Task: estimate the PBEsol on HSE06 geometries result for the magnesium–vacancy complex (Mg_{Hf}–V_{O}) in polar orthorhombic hafnium(IV) oxide in Pca2_1, #29 (charge -1, spin 1/2, on the O site with 3 Hf at a mean 2.10 Å, about C1 symmetry, nucleus: Hf with 6 O at 2.01 to 2.23 Å, 3.56 Å from the atom with the most spin) (remark: hardly checked against measurements for such a metal; the electron may be partly the host's own; the orbital term is left out, and may be large; the isotropic part lacks core polarization).
Answer: isotropic ¹⁷⁷Hf hyperfine coupling a 103 MHz and axial ¹⁷⁷Hf hyperfine coupling b (A∥ = a + 2b) 10.4 MHz

Task: estimate the ωB97M-V/SMD//B3LYP-D4 result for Si-C cleavage by F⁻(aq) in SiF3-CH2CH2SiH3 (cluster model for SiC or SiCO) (extra explicit waters: 3, etchant: 1 M, mechanism: associative) (remark: this method missed its lab check).
Answer: Gibbs energy of the reactant complex relative to the separated reactants (25 °C) 28.9 kJ/mol, Gibbs energy of the first transition state relative to the separated reactants (Si-F forms and Si-O forms, 25 °C) 87.5 kJ/mol, Gibbs energy of the intermediate relative to the separated reactants (adduct, 25 °C) 15.6 kJ/mol, Gibbs energy of the second transition state relative to the separated reactants (Si-C breaks and H transfer, 25 °C) 119.6 kJ/mol and Gibbs energy of the product complex relative to the separated reactants (25 °C) -109.9 kJ/mol

Task: estimate the transition-state theory on HSE06-D3(BJ)//r2SCAN+rVV10 result for the reaction N-AlMe(OiPr)* + NH2 → N-Al(NH2)(OiPr)* + Me (ligand's substitution by a radical; following N-H* + AlMe2(OiPr) → N-AlMe(OiPr)* + CH4; the grafted Al is bonded to one N and one NH2 of the surface) on AlN(10-10) surface with every top-layer Al capped by one NH2 and every top-layer N capped by one H (0.93 nm² slab cell) (remark: not checked against measurements).
Answer: log10 of the rate of crossing the barrier in s⁻¹ (from the gas at 1 Torr, per free site, 100 °C) -11.3, log10 of the rate of crossing the barrier in s⁻¹ (from the gas at 1 Torr, per free site, 200 °C) -8.4, log10 of the rate of crossing the barrier in s⁻¹ (from the gas at 1 Torr, per free site, 300 °C) -6.4, log10 of the rate of crossing the barrier in s⁻¹ (from the gas at 1 Torr, per free site, 400 °C) -5.1, log10 of the rate constant of crossing the barrier in s⁻¹ (from the adsorbed state, 100 °C) -5.4 and log10 of the rate constant of crossing the barrier in s⁻¹ (from the adsorbed state, 200 °C) -1.7

Task: estimate the G0W0@ωB97X-D3(BJ)//ωB97X-D3(BJ) result for gaseous Rh(EtCp)2 (name: bis(ethylcyclopentadienyl)rhodium) (remark: not checked against measurements).
Answer: binding energy of occupied level 7 (counted from the highest, with levels of like energy grouped) 8.4 eV, binding energy of occupied level 8 (counted from the highest, with levels of like energy grouped) 8.5 eV, binding energy of occupied level 9 (counted from the highest, with levels of like energy grouped) 9.5 eV, binding energy of occupied level 10 (counted from the highest, with levels of like energy grouped) 9.9 eV, binding energy of occupied level 11 (counted from the highest, with levels of like energy grouped) 10.6 eV and binding energy of occupied level 12 (counted from the highest, with levels of like energy grouped) 12.1 eV